Crystal & Case & Functional & Remark & Result \\
\hline
loss of one H atom from adsorbed CH$_{3}$C(C)CH$_{2}$ to the Al/Ru-terminated RuAl(110) surface, leaving CH$_{3}$C(C)CH* and H* & - & RPBE//rev-vdW-DF2 & not checked against measurements & reaction energy with each species adsorbed separately 0.07 eV \\
amorphous Ga2O3 & reaction Ga-O + HF → Ga-F + H-O of one molecule with one Ga-O bond, at one 1.79 Å bond picked for a low transition state, with the attacked Ga bonded to 4 O, and the leaving O to 2 Ga at an angle of 103° to the bond & rev-vdW-DF2 on r²SCAN+rVV10 geometries & the same calculation in r2SCAN+rVV10 missed its lab check on reaction energies; a learned potential made the glass; other bonds change too; the search is unsure in glasses with a metal; the molecule falls apart with next to no barrier; the attacked bond doesn't fully break & overall reaction energy from the free gas molecule and guest-free glass to the product (negative if downhill) -1.29 eV \\
α-AlF3(01-12) with one added AlF3 unit & ligand transfer F* + Hhfac → hfac* + HF, which hands hfac to the added Al atom (originally bonded to 5 F), 1.92 nm² cell & r²SCAN+rVV10 & not checked against measurements; the product has a lower form & energy change of reaction, separated reactants to products after desorption 0.55 eV; product desorption energy 0.37 eV \\
a-SrTiO$_{3}$ & reaction Ti-O + H2 → Ti-H + H-O of one molecule with one Ti-O bond, at one 1.79 Å bond picked for a low transition state, with the attacked Ti bonded to 5 O, and the leaving O to 1 Ti and 3 Sr at angles of 108°, 119° and 131° to the bond & rev-vdW-DF2 on r²SCAN+rVV10 geometries & the same calculation in r2SCAN+rVV10 missed its lab check on reaction energies; a learned potential made the glass; other bonds change too; the search is unsure in glasses with a metal; reducing the cations instead may be far more favourable; the attacked bond doesn't fully break & overall reaction energy from the free gas molecule and guest-free glass to the product (negative if downhill) 0.38 eV \\
the reaction Al(C2H5)2(hfac)* → Al(C2H5)(hfac)* + C2H5* on Al/Cu-terminated η2-CuAl(001) (axes b < c < a) & hfac: hexafluoroacetylacetonate & optB88-vdW//rev-vdW-DF2 & this method puts whole depositions too far uphill & reaction energy with each species adsorbed separately -0.70 eV \\
reaction ZrCp2Cl2* + H* → ZrCp2Cl* + HCl* on Al-terminated D023-ZrAl3(110) & - & r²SCAN+rVV10//rev-vdW-DF2 & this method puts whole depositions too far uphill & reaction energy with each species adsorbed separately 1.50 eV \\
amorphous SiO$_{2}$ with 1.4 free OH per nm² & ligand transfer O* + TaF5 → O-TaF4* + F*, which hands F to a top Si atom (originally bonded to 4 O), 1.45 nm² cell & r²SCAN+rVV10 & not checked against measurements; one patch of a glass that a learned potential made; other bonds change too; the site is in a strained three-membered ring; the surface is metastable, as it has a lower form & product energy with respect to the separated reactants -2.27 eV \\
SiH$_{2}$CH$_{3}$–H bond-breaking step SiH$_{3}$CH$_{3}$* → SiH$_{2}$CH$_{3}$* + H* on Ni-terminated δ-Ni$_{2}$Si(100) (b < a < c) with 5.7 Cl nm⁻² preadsorbed & 1.05 nm² cell & optB88-vdW//rev-vdW-DF2 & not checked against measurements; the layer rearranges into a higher form than its reference, and a lower one may exist & reaction energy with each species adsorbed separately -0.12 eV \\
amorphous Si$_{30}$B$_{8}$O$_{72}$ (borosilicate glass, 4 B : 15 Si) & reaction Si-O + H2 → Si-H + H-O of one molecule with one Si-O bond, at one 1.63 Å bond picked for a low transition state and for a low product, with the attacked Si bonded to 4 O, and the leaving O to 1 B and 1 Si at an angle of 137° to the bond & PBE0-D3(BJ) on r²SCAN+rVV10 geometries & the same calculation in r2SCAN+rVV10 missed its lab check on reaction energies; the glass is a bond-switching model & overall reaction energy from the free gas molecule and guest-free glass to the product (negative if downhill) 0.40 eV \\
clean (110) surface of GaP & etch step (*P)2(*PH)GaBr → the surface without it + GaBr(g) (GaBr leaving; once the site has reacted with 1 HBr), 1.25 nm² cell & r²SCAN+rVV10 & not checked against measurements; it's only for a move to another site & surface reaction energy before product desorption 2.01 eV \\
hydrogenated amorphous silicon, with 10% H (modelled as H12Si108) & reaction Si-Si + CH3OH → Si-OCH3 + H-Si of one molecule with one Si-Si bond, at one 2.47 Å bond picked for a low transition state, with the attacked Si bonded to 4 Si, and the leaving Si to 4 Si at angles of 102°, 104° and 135° to the bond & r²SCAN on r²SCAN+rVV10 geometries & the same calculation in r2SCAN+rVV10 missed its lab check on reaction energies; a learned potential made the glass; some cells of the glass have a lower form & overall reaction energy from the free gas molecule and guest-free glass to the product (negative if downhill) 0.10 eV \\
amorphous SiO$_{2}$ with one OH group per six Si atoms (Si$_{36}$O$_{75}$H$_{6}$ model) & reaction Si-OH + CH3OH → Si-OCH3 + H2O of one molecule with one Si-OH bond, at one 1.61 Å bond picked as typical, with the attacked Si bonded to 4 O, and the leaving O to 1 H and 1 Si at an angle of 123° to the bond & PBE0-D3(BJ) on r²SCAN+rVV10 geometries & the same calculation in r2SCAN+rVV10 missed its lab check on reaction energies; the glass is a bond-switching model & net reaction energy (zero at infinitely separated molecule and glass, byproduct evolved as free gas, exothermic negative) 0.03 eV \\